Computed values

hydroxylated monoclinic HfO2(-111), with 2.3 terminal OH and 2.3 bridging OH per nm², band of the symmetric C-H stretch of CH2 bonded to C and S (one mode per cell) at the reacting site after the step OH* + EtSH → SEt* + H2O, 1.3 nm² cell; PBEsol (remark: such values missed their lab check in r2SCAN+rVV10; the product may have lower forms); harmonic vibrational wavenumber ν̃ 2967 cm-1
an isolated pair of neutral Na and Ga atoms, lowest electronic state found, classical scattering by the repulsive part of the potential, by centre-of-mass energy; scalar-relativistic r2SCAN (remark: not checked against measurements); σm at 100 eV 2.81 Å²; σm at 300 eV 1.67 Å²; σm at 1000 eV 0.796 Å²; σm at 3000 eV 0.363 Å²
gaseous Si(CH3)3(OH), 10 Pa in a N2 background of 100 Pa; unimolecular rate theory on ωB97M-V//PBE0-D3(BJ) (remark: this method missed its lab check on main-group rates; faster routes may be missing); common logarithm of the total one-step unimolecular decomposition rate constant, in s⁻¹, at 100 °C -23.8; common logarithm of the total one-step unimolecular decomposition rate constant, in s⁻¹, at 200 °C -16.0; common logarithm of the total one-step unimolecular decomposition rate constant, in s⁻¹, at 300 °C -11.0; common logarithm of the total one-step unimolecular decomposition rate constant, in s⁻¹, at 400 °C -7.4; temperature giving a total first-order rate constant of 0.01 s⁻¹ for one-step unimolecular decomposition 645 °C
homogeneous gas reaction in which Co(CH2CHCH2)(CO)2 oxidatively adds H2O to afford CoH(CH2CHCH2)(OH)(CO)2; PBE0-D3(BJ)//ωB97X-D3(BJ) (remark: the same calculation in ωB97M-V missed its lab check on activation energies); singlet TS enthalpy relative to isolated reactants (T = 298 K) 154.6 kJ mol⁻¹
CClBr + I⁻ channel of DEA to gaseous CClBrI; B2GP-PLYP-D3(BJ)//ωB97X-D3(BJ) (remark: not checked against measurements); 0 K thermochemical threshold energy -1.15 eV
bare W(110) slab, reaction HfCl4 → HfCl3* + Cl* at a full inhibitor layer of (dimethylamino)trimethylsilane (bound by SiMe3(NMe2) → SiC5H14N* + ½ H2; 2.0 per nm²), less one molecule per cell,, 1.48 nm² supercell; r2SCAN+rVV10; reacting Hf–Cl bond distance at the saddle point 3.10 Å; reacting Cl–W bond distance at the saddle point 2.62 Å
amorphous InGaZnO4 (cooled at 270 K/ps), O atom (bonded to 1 In, 1 Ga and 1 Zn at 1.82 to 2.11 Å), defect-free, quenched sample 6; HSE06 on r2SCAN geometries (remark: such values missed their lab check; a learned potential made the glass); ¹⁷O QCC (C_Q) 5.63 MHz
B2 MgTl (Pm-3m), r2SCAN structure; LAK; Fermi velocity averaged over the Fermi surface 15.5 ×10⁵ m/s
CH3N(CH)N/Pt(111); rev-vdW-DF2 (remark: this method missed its lab check); E_form (ref. CH4(g), NH3(g), H2(g)) 3.64 eV
dissociation of adsorbed SiCl2F2 into SiCl2F* and F* on Si-terminated TaSi2(10-12); RPBE//rev-vdW-DF2 (remark: the saddle is mainly another motion than the bond's breaking); energy of the activated complex relative to the reactant in the gas phase 1.06 eV
B19 AuCd (Pmma), (101) top surface, current along [010], single crystal with fully diffuse surfaces; r2SCAN + a Boltzmann size-effect model (remark: not checked against measurements; its bulk resistivity comes from a calculation that missed its lab check); thin-film resistivity at 295 K and 5 nm thickness 18.7 uOhm cm; thin-film resistivity at 295 K and 10 nm thickness 13.5 uOhm cm; thin-film resistivity at 295 K and 20 nm thickness 10.7 uOhm cm
an isolated pair of neutral Zn and I atoms, lowest electronic state found, relative to the separate atoms; scalar-relativistic PBE0 (remark: not checked against measurements); two-body interaction energy at 1.3 Å separation 44.61 eV; two-body interaction energy at 1.4 Å separation 29.06 eV; two-body interaction energy at 1.5 Å separation 18.76 eV; two-body interaction energy at 1.6 Å separation 11.84 eV; two-body interaction energy at 1.8 Å separation 3.994 eV; two-body interaction energy at 2 Å separation 0.481 eV